According to ωB97M-V/C-PCM//B3LYP-D4, the aqueous cleavage of the Si-N bond of Si(CH3)(NH2)2-NHSiH3 (a cluster model of SiCN) by acid hydrolysis with H3O⁺ (3 further explicit waters, etchant at 1 mol/L, associative path) (remark: this method missed its lab check) has a ΔGRC relative to isolated reactants (T = 25 °C) of -25.3 kJ/mol, a first transition-state free energy referenced to the reactants at infinite separation (silicon–oxygen bond formation, 25 °C) of -9.7 kJ/mol, a Gibbs free energy of the first intermediate (adduct) relative to the separated reactants at 25 °C of -20.2 kJ/mol, a ΔG of the second intermediate vs. separated reactants (adduct, 25 °C) of -6.4 kJ/mol, a relative Gibbs energy of the third transition state (hydrogen transfer, 25 °C, separated reactants = 0) of 5.6 kJ/mol and a ΔG(separated reactants → adduct IM3) at 25 °C of -49.2 kJ/mol.
According to r²SCAN-D4/SMD//B3LYP-D4, the aqueous cleavage of the Hf-O bond of Hf(OH)3-OAl(OH)2(H2O) (a cluster model of doped or mixed HfO2) by HF (extra explicit waters: 3, etchant: 1 M, path: new group binds to the metal first) (remark: this method missed its lab check; includes the metal's uptake of water; the metal may hold too few waters; forms with a further bridge, which can be much lower, were left out) has a ΔGRC relative to isolated reactants (T = 25 °C) of -83.7 kJ/mol, a first transition-state free energy referenced to the reactants at infinite separation (hafnium–fluorine bond formation, 25 °C) of -45.2 kJ/mol, a Gibbs free energy change from the separated reactants to the bond-intact intermediate bearing a new non-water ligand on the metal center at 25 °C of -116.1 kJ/mol, a ΔG(isolated reactants → transition state 2) for cleavage of the Hf–O bond at 25 °C of -69.3 kJ/mol and a ΔG of the product complex vs. separated reactants (25 °C) of -115.0 kJ/mol.
At the r²SCAN-D4/SMD//B3LYP-D4 level, the aqueous cleavage of the Si-N bond of Si(OH)3-NH2 (a cluster model of silicon nitride) by HF with HCl (3 further explicit waters, etchant at 1 mol/L, its parts already together, associative path) (remark: this method missed its lab check) shows a ΔGRC relative to isolated reactants (T = 25 °C) of -29.8 kJ/mol, a free energy of TS1 (Si–F formation with H transfer) relative to the isolated reactants at 25 °C of -18.3 kJ/mol, a ΔG(INT) vs. separated reactants (adduct, 25 °C) of -57.6 kJ/mol, a ΔG(isolated reactants → transition state 2) for cleavage of the Si–N bond at 25 °C of -40.0 kJ/mol and a ΔG of the product complex vs. separated reactants (25 °C) of -114.1 kJ/mol.
According to PBE0-D3(BJ)/SMD//B3LYP-D4, the aqueous cleavage of the Si-H bond of Si(SiH3)2(OH)-H (a cluster model of silicon) by HF2⁻ (3 further explicit waters, etchant at 1 mol/L, associative path) (remark: this method missed its lab check) has a ΔGRC relative to isolated reactants (T = 25 °C) of 16.6 kJ/mol, a first transition-state free energy referenced to the reactants at infinite separation (silicon–fluorine bond formation, 25 °C) of 57.9 kJ/mol, a ΔG(INT) vs. separated reactants (adduct, 25 °C) of 41.3 kJ/mol, a Gibbs energy change from the separated reactants to transition state 2 (Si–H bond scission accompanied by hydrogen transfer) at 25 °C of 48.4 kJ/mol and a ΔG of the product complex vs. separated reactants (25 °C) of -47.8 kJ/mol.
According to ωB97M-V/SMD//B3LYP-D4, the aqueous Ge(SiH3)2(OH)-SiH3 + HF2⁻ reaction (Ge–Si cleavage, SiGe cluster model) (3 additional explicit water molecules, 1 M etchant, direct pathway without adduct formation) (remark: this method missed its lab check) has a ΔGRC relative to isolated reactants (T = 25 °C) of 20.2 kJ/mol and a ΔG of the product complex vs. separated reactants (25 °C) of -9.3 kJ/mol.
At the ωB97M-V/SMD//B3LYP-D4 level, the aqueous cleavage of the Sc-O bond of Sc(OH)2(H2O)-OSc(OH)2(H2O) (a cluster model of Sc2O3) by OH⁻ (3 further explicit waters, etchant at 1 mol/L, hydrolysis) (remark: this method missed its lab check; includes the metal's uptake of water; the metal may hold too few waters; forms with a further bridge, which can be much lower, were left out) shows a ΔGRC relative to isolated reactants (T = 25 °C) of -92.7 kJ/mol, a Gibbs free energy of activation for Sc–O bond cleavage at 25 °C relative to the separated reactants of -38.3 kJ/mol and a ΔG of the product complex vs. separated reactants (25 °C) of -49.2 kJ/mol.
According to r²SCAN-D4/SMD//B3LYP-D4, the Si etch reaction in which OH⁻(aq) accompanied by N(CH3)4⁺(aq) cleaves the Si-Si bond of the model cluster SiH2(SiH3)-SiH3 (associative mechanism, 3 additional explicit waters, preformed etchant complex at 1 mol/L) (remark: this method missed its lab check) has a ΔGRC relative to isolated reactants (T = 25 °C) of 32.2 kJ/mol, a first transition-state free energy referenced to the reactants at infinite separation (silicon–oxygen bond formation, 25 °C) of 49.4 kJ/mol, a Gibbs free energy of the first intermediate (adduct) relative to the separated reactants at 25 °C of 32.8 kJ/mol, a free energy of intermediate 2, with the bond cleaved and a new group on the centre, relative to the isolated reactants at 25 °C of 38.1 kJ/mol and a ΔG of the product complex vs. separated reactants (25 °C) of -61.7 kJ/mol.
At the ωB97M-V/SMD//B3LYP-D4 level, the aqueous cleavage of the Al-N bond of [Al(OH)3-NH2]⁻ (a cluster model of AlN in an alkali) by water (+3 explicit H2O, pure H2O, hydrolysis) (remark: this method missed its lab check; includes the metal's uptake of water; the metal may hold too few waters) shows a ΔGRC relative to isolated reactants (T = 25 °C) of -51.0 kJ/mol, a Gibbs free energy of activation for Al–N bond cleavage at 25 °C relative to the separated reactants of -45.1 kJ/mol and a ΔG of the product complex vs. separated reactants (25 °C) of -64.8 kJ/mol.
At the PBE0-D3(BJ)/SMD//B3LYP-D4 level, In–N bond cleavage in In(OH)2(H2O)-NHIn(OH)2(H2O) (a cluster model of InN) by H3PO4 in aqueous solution (extra explicit waters: 3, etchant: 1 M, path: new group binds to the metal first) (remark: this method missed its lab check; includes the metal's uptake of water; the metal may hold too few waters; forms with a further bridge, which can be much lower, were left out) shows a ΔGRC relative to isolated reactants (T = 25 °C) of -77.6 kJ/mol, a first transition-state free energy referenced to the reactants at infinite separation (indium–oxygen bond formation, 25 °C) of -47.3 kJ/mol, a ΔG for forming the first intermediate, with the bond unbroken and a new non-water ligand on the metal, from the separate reactants at 25 °C of -90.5 kJ/mol, a G_rel(TS2) at 25 °C (In–O bond making, isolated reactants = 0) of -64.4 kJ/mol, a ΔG of the second intermediate vs. separated reactants (bond intact, new ligand other than H2O on the metal, 25 °C) of -83.1 kJ/mol and a ΔG(TS3, In–N cleavage + H transfer) vs. separated reactants at 25 °C of -17.9 kJ/mol.
At the r²SCAN-D4/SMD//B3LYP-D4 level, the aqueous cleavage of the Ge-H bond of GeH(GeH3)2-H (a cluster model of germanium) by HO2⁻ (keeping its O-O bond) (3 additional explicit water molecules, 1 M etchant, direct pathway without adduct formation) (remark: this method missed its lab check) shows a ΔGRC relative to isolated reactants (T = 25 °C) of 17.4 kJ/mol, a relative Gibbs free energy of the TS for Ge–O formation, Ge–H cleavage and H transfer at 25 °C (separated reactants = 0) of 105.7 kJ/mol and a ΔG of the product complex vs. separated reactants (25 °C) of 14.8 kJ/mol.
According to ωB97M-V/C-PCM//B3LYP-D4, Ti-O bond scission in Ti(OH)3-OSi(OH)3 (Ti silicate cluster model) by H2O2 in water without O-O bond cleavage (extra explicit waters: 3, etchant: 1 M, path: new group binds to the metal first) (remark: this method missed its lab check; includes the metal's uptake of water; the metal may hold too few waters; forms with a further bridge, which can be much lower, were left out) has a ΔGRC relative to isolated reactants (T = 25 °C) of 9.3 kJ/mol, a first transition-state free energy referenced to the reactants at infinite separation (titanium–oxygen bond formation, 25 °C) of 41.6 kJ/mol, a Gibbs free energy change from the separated reactants to the bond-intact intermediate bearing a new non-water ligand on the metal center at 25 °C of 32.2 kJ/mol, a ΔG(isolated reactants → transition state 2) for cleavage of the Ti–O bond at 25 °C of 41.4 kJ/mol and a ΔG of the product complex vs. separated reactants (25 °C) of -0.6 kJ/mol.
According to LC-ωPBE-D3(BJ)/SMD//B3LYP-D4, the reaction in water of the NH2O⁻ anion with the silicon nitride model compound SiF3-NHSiH3 to break the Si–N bond (associative attack at 1 molar etchant, with 3 more water molecules included explicitly) (remark: this method missed its lab check) has a ΔGRC relative to isolated reactants (T = 25 °C) of 4.1 kJ/mol, a free energy of TS1 (Si–N formation with H transfer) relative to the isolated reactants at 25 °C of 19.0 kJ/mol, a Gibbs free energy of the first intermediate (adduct) relative to the separated reactants at 25 °C of -50.7 kJ/mol, a Gibbs energy of the second transition state relative to the separated reactants (Si-O forms and Si-N breaks, 25 °C) of -18.7 kJ/mol, a ΔG of the second intermediate vs. separated reactants (adduct, 25 °C) of -68.3 kJ/mol and a G(TS3, Si-O forming) − G(separated reactants) at 25 °C of -27.7 kJ/mol.
At the ωB97M-V/C-PCM//B3LYP-D4 level, the aqueous cleavage of the Ge-H bond of GeH(GeH3)2-H (a cluster model of germanium) by OH⁻ with N(CH3)4⁺ (3 further explicit waters, etchant at 1 mol/L, its parts already together, direct path with no adduct) (remark: this method missed its lab check) shows a ΔGRC relative to isolated reactants (T = 25 °C) of 34.8 kJ/mol, a Gibbs free energy of the intermediate (bond cleaved, new group on the central atom) relative to the separated reactants at 25 °C of 106.9 kJ/mol and a ΔG of the product complex vs. separated reactants (25 °C) of 14.0 kJ/mol.
According to ωB97M-V/SMD//B3LYP-D4, Si-Ge bond breaking by H2O in the water-solvated SiH(SiH3)2-GeH3 cluster model of SiGe (direct reaction in pure water with 3 more waters included explicitly, no intermediate adduct) (remark: this method missed its lab check) has a ΔGRC relative to isolated reactants (T = 25 °C) of 23.4 kJ/mol, a ΔG(TS1) vs. separated reactants (Si-O forms, Si-Ge breaks, 25 °C) of 133.6 kJ/mol, a Gibbs energy of the first intermediate relative to the separated reactants (with the bond broken and a new group on the center, 25 °C) of 132.5 kJ/mol, a free energy of intermediate 2, with the bond cleaved and a new group on the centre, relative to the isolated reactants at 25 °C of 111.7 kJ/mol, a ΔG(separated reactants → TS3) at 25 °C with 2 H transfers in TS3 of 114.1 kJ/mol and a ΔG of the product complex vs. separated reactants (25 °C) of -18.3 kJ/mol.
According to ωB97M-V/SMD//B3LYP-D4, the H2SO4-assisted Si(NH2)3-NHSiH3 + H2O reaction (aqueous Si–N cleavage, silicon nitride cluster model) (associative mechanism, 3 additional explicit waters, preformed etchant complex at 1 mol/L) (remark: this method missed its lab check) has a ΔGRC relative to isolated reactants (T = 25 °C) of -35.3 kJ/mol, a first transition-state free energy referenced to the reactants at infinite separation (silicon–oxygen bond formation, 25 °C) of -32.2 kJ/mol, a Gibbs free energy of the first intermediate (adduct) relative to the separated reactants at 25 °C of -61.4 kJ/mol, a ΔG of the second intermediate vs. separated reactants (adduct, 25 °C) of -90.3 kJ/mol, a relative Gibbs energy of the third transition state (hydrogen transfer, 25 °C, separated reactants = 0) of -88.2 kJ/mol and a ΔG(separated reactants → adduct IM3) at 25 °C of -104.0 kJ/mol.
At the DLPNO-CCSD(T)/CBS//B3LYP-D4 plus ωB97M-V/SMD solvation level, Si–O bond hydrolysis of the low-k SiCOH model cluster Si(CH3)(OH)2-OSiH3 in liquid water (associative pathway in pure water, 3 extra explicit H2O) (remark: this method missed its lab check) shows a ΔGRC relative to isolated reactants (T = 25 °C) of 14.7 kJ/mol, a ΔG(INT) vs. separated reactants (adduct, 25 °C) of 117.7 kJ/mol and a ΔG of the product complex vs. separated reactants (25 °C) of 29.7 kJ/mol.
According to ωB97M-V/C-PCM//B3LYP-D4, Ge–O bond cleavage in GeCl(OH)2-OGeH3 (a cluster model of GeO2) by HCl in aqueous solution (associative mechanism, 3 additional explicit waters, preformed etchant complex at 1 mol/L) (remark: this method missed its lab check) has a ΔGRC relative to isolated reactants (T = 25 °C) of 26.5 kJ/mol, a first transition-state free energy referenced to the reactants at infinite separation (germanium–chlorine bond formation, 25 °C) of 29.1 kJ/mol, a Gibbs free energy of the first intermediate (adduct) relative to the separated reactants at 25 °C of 23.6 kJ/mol, a ΔG of the second intermediate vs. separated reactants (adduct, 25 °C) of 9.1 kJ/mol, a Gibbs free energy of TS3 (Ge-O bond cleavage) relative to the separated reactants at 25 °C of 22.8 kJ/mol and a ΔG of the product complex vs. separated reactants (25 °C) of 14.3 kJ/mol.
According to DLPNO-CCSD(T)/CBS//B3LYP-D4 plus ωB97M-V/SMD solvation, the wet-etch step in which aqueous HF cleaves the Si-H bond on silicon (modeled as the cluster Si(SiH3)(OH)2-H) (associative attack at 1 molar etchant, with 3 more water molecules included explicitly) (remark: this method missed its lab check) has a ΔGRC relative to isolated reactants (T = 25 °C) of 19.8 kJ/mol, a free energy of TS1 (Si–F formation with H transfer) relative to the isolated reactants at 25 °C of 61.7 kJ/mol, a ΔG(INT) vs. separated reactants (adduct, 25 °C) of 53.5 kJ/mol, a Gibbs energy change from the separated reactants to transition state 2 (Si–H bond scission accompanied by hydrogen transfer) at 25 °C of 71.7 kJ/mol and a ΔG of the product complex vs. separated reactants (25 °C) of -95.1 kJ/mol.
According to ωB97M-V/SMD//B3LYP-D4, the aqueous oxidation of the Si-C bond of SiF3-CH3 (a cluster model of a low-k organosilicate) by HO2⁻ (microsolvated by 3 additional H2O, c(etchant) = 1 mol/L, oxidation in multiple steps) (remark: this method missed its lab check) has a ΔGRC relative to isolated reactants (T = 25 °C) of 32.1 kJ/mol, a ΔG(INT) vs. separated reactants (adduct, 25 °C) of -25.5 kJ/mol and a ΔG of the product complex vs. separated reactants (25 °C) of -385.9 kJ/mol.
According to PBE0-D3(BJ)/SMD//B3LYP-D4, the aqueous cleavage of the Si-N bond of Si(OH)2-NH in the ring Si(OH)2NH(SiH2NH) (a cluster model of silicon nitride) by F⁻ (3 further explicit waters, etchant at 1 mol/L, associative path) (remark: this method missed its lab check) has a ΔGRC relative to isolated reactants (T = 25 °C) of 17.3 kJ/mol, a first transition-state free energy referenced to the reactants at infinite separation (silicon–fluorine bond formation, 25 °C) of 37.8 kJ/mol, a ΔG(INT) vs. separated reactants (adduct, 25 °C) of 14.8 kJ/mol, a Gibbs free energy ΔG at 25 °C of the second transition state, involving cleavage of the Si–N bond and 2 hydrogen transfers, referenced to infinitely separated reactants of 12.7 kJ/mol and a ΔG of the product complex vs. separated reactants (25 °C) of -67.0 kJ/mol.
According to ωB97M-V/SMD//B3LYP-D4, the aqueous cleavage of the Si-N bond of Si(NH2)3-NHSiH3 (a cluster model of silicon nitride) by water (helped by H2PO4⁻) (3 further explicit waters, etchant at 1 mol/L, associative path) (remark: this method missed its lab check) has a ΔGRC relative to isolated reactants (T = 25 °C) of 14.5 kJ/mol, a first transition-state free energy referenced to the reactants at infinite separation (silicon–oxygen bond formation, 25 °C) of 35.8 kJ/mol, a Gibbs free energy of the first intermediate (adduct) relative to the separated reactants at 25 °C of 10.6 kJ/mol, a free energy of the hydrogen-transfer transition state TS2 with respect to the isolated reactants at 25 °C of 11.8 kJ/mol, a ΔG of the second intermediate vs. separated reactants (adduct, 25 °C) of -12.7 kJ/mol and a relative Gibbs energy of the third transition state (hydrogen transfer, 25 °C, separated reactants = 0) of 0.4 kJ/mol.
According to PBE0-D3(BJ)/SMD//B3LYP-D4, Mo-O bond breaking by acid hydrolysis (H3O⁺, aqueous) in the MoO2(OH)-OMoO2OH cluster model of MoO3 (reactants plus 3 explicit H2O, etchant conc. 1 M, hydrolysis route) (remark: this method missed its lab check; probably too high, as the hydronium must stay beside the bond; includes the metal's uptake of water; the metal may hold too few waters; forms with a further bridge, which can be much lower, were left out) has a ΔGRC relative to isolated reactants (T = 25 °C) of 15.1 kJ/mol and a ΔG of the product complex vs. separated reactants (25 °C) of 39.9 kJ/mol.
According to DLPNO-CCSD(T)/CBS//B3LYP-D4 plus ωB97M-V/SMD solvation, the aqueous oxidation of the Si-Si bond of SiH2(OH)-Si(OH)3 (a cluster model of silicon) by H2O2 (3 further explicit waters, etchant at 1 mol/L, multistep oxidation) (remark: this method missed its lab check) has a ΔGRC relative to isolated reactants (T = 25 °C) of 19.4 kJ/mol, a ΔG(INT) vs. separated reactants (adduct, 25 °C) of 91.6 kJ/mol, a ΔG‡ of TS2 for Si–O formation with Si–Si cleavage, O–O cleavage and H transfer at 25 °C, measured from the separated reactants of 94.0 kJ/mol and a ΔG of the product complex vs. separated reactants (25 °C) of -581.8 kJ/mol.
At the ωB97M-V/C-PCM//B3LYP-D4 level, the aqueous oxidation of the Si-Si bond of Si(BH3⁻)(SiH3)(OH)-SiH3 (a cluster model of silicon with boron) by peracetic acid (concerted oxidation with 3 additional explicit waters, etchant concentration 1 mol L⁻¹) (remark: this method missed its lab check) shows a ΔGRC relative to isolated reactants (T = 25 °C) of 17.2 kJ/mol, a Gibbs energy of the transition state relative to the separated reactants (2 Si-O bonds form, Si-Si breaks, O-O breaks and 5 H transfers, 25 °C) of 108.3 kJ/mol and a ΔG of the product complex vs. separated reactants (25 °C) of -508.7 kJ/mol.